Compound & Symmetry & System & Method & Remark & Result \\
\hline
diamond cubic Si & Fd-3m & As on Si's site next to interstitial F, in its lowest form at each charge & HSE06 & - & defect relaxation volume for q = 0 9.6 Å3; biaxial strain coefficient of the formation energy, (001) plane, tensile strain positive, charge state q = 0 -74 meV/%; rate of change of the formation energy with uniaxial-stress tensile strain along [110], q = 0, lowest value over orientations -36 meV/%; dE_f/dε for uniaxial stress ∥ [110] (ε > 0 in tension, q = 0, max. over orientations) -33 meV/% \\
bcc W & - & substitutional Ag impurity & r2SCAN & the same calculation in PBEsol missed its lab check & trace of the relaxation volume tensor 1.0 Å3; formation energy sensitivity to equibiaxial tensile strain in the (110) plane, ∂E$_{form}$/∂ε -24 meV/%; formation energy change per unit tensile strain under [100] uniaxial stress -9 meV/% \\
orthorhombic Ni$_{2}$Si & Pnma & fluorine displaced off-center from the nickel lattice site, Ni site, Wyckoff 4c, nearest neighbor Si, d$_{NN}$ = 2.29 Å & r2SCAN & - & defect relaxation volume (192-site supercell) 4.3 Å3; nearest defect atom–Si distance 1.69 angstrom; off-centre displacement of the F defect atom from its site 0.70 angstrom; net atomic charge of the F defect atom from Bader analysis -0.93 e \\
MgO & Fm-3m & B on Mg's site next to a vacancy of Mg, in its lowest form at each charge & HSE06 & not checked against measurements & relaxation volume in charge state +1 with the Fermi level at the valence band maximum 5.2 Å3; relaxation volume in charge state +1 with the Fermi level at the conduction band minimum 15.6 Å3; (dE_f/dε_∥)_min over orientations, (001) biaxial strain, tension positive, q = +1, E$_{F}$ = E$_{VBM}$ -110 meV/%; largest (most positive) strain derivative of the formation energy among defect orientations, (001) biaxial tension, charge state +1, Fermi level at the valence band maximum -25 meV/%; strain derivative of the defect formation energy for uniaxial stress along [110] (tensile strain positive), charge state +1, E$_{F}$ at the VBM, minimum over defect orientations -87 meV/%; strain coefficient of the formation energy (tension positive) for uniaxial loading along [110] with free lateral relaxation, most positive over orientations, charge +1, Fermi level at E$_{V}$ 16 meV/% \\
beta-Si$_{3}$N$_{4}$ & P6$_{3}$/m & complex of N-site O and the O interstitial, most favourable atomic arrangement for each defect charge & DD-r²SCAN & not checked against measurements & defect relaxation volume for q = 0 2.9 Å3 \\
zinc-blende ZnS & F-43m & vacancy of Zn next to a vacancy of Zn, in its lowest form at each charge & DD-r²SCAN & not checked against measurements & relaxation volume in charge state -2 with the Fermi level at the valence band maximum -9.6 Å3; relaxation volume in charge state -2 with the Fermi level at the conduction band minimum -29.4 Å3; (dE_f/dε_∥)_min over orientations, (001) biaxial strain, tension positive, q = -2, E$_{F}$ = E$_{VBM}$ 6 meV/%; largest (most positive) strain derivative of the formation energy among defect orientations, (001) biaxial tension, charge state -2, Fermi level at the valence band maximum 103 meV/%; strain derivative of the defect formation energy for uniaxial stress along [110] (tensile strain positive), charge state -2, E$_{F}$ at the VBM, minimum over defect orientations 0 meV/%; strain coefficient of the formation energy (tension positive) for uniaxial loading along [110] with free lateral relaxation, most positive over orientations, charge -2, Fermi level at E$_{V}$ 85 meV/% \\
theta-Al$_{2}$Cu & - & Cu-site Sc & RPBE & not checked against measurements & trace of the relaxation volume tensor 18.5 Å3; formation energy sensitivity to equibiaxial tensile strain in the (001) plane, ∂E$_{form}$/∂ε -25 meV/%; formation energy change per unit tensile strain under [100] uniaxial stress -8 meV/% \\
sphalerite ZnSe & - & H interstitial, most favourable atomic arrangement for each defect charge & HSE06 & not checked against measurements & relaxation volume in charge state +1 with the Fermi level at the valence band maximum 15.9 Å3; relaxation volume in charge state +1 with the Fermi level at the conduction band minimum 27.5 Å3; biaxial strain coefficient of the formation energy ((001) plane, tensile strain positive) in charge state +1, Fermi energy at the valence-band maximum -53 meV/%; strain derivative of the defect formation energy for uniaxial stress along [110] (tensile strain positive), charge state +1, E$_{F}$ at the VBM, minimum over defect orientations -35 meV/%; strain coefficient of the formation energy (tension positive) for uniaxial loading along [110] with free lateral relaxation, most positive over orientations, charge +1, Fermi level at E$_{V}$ -18 meV/% \\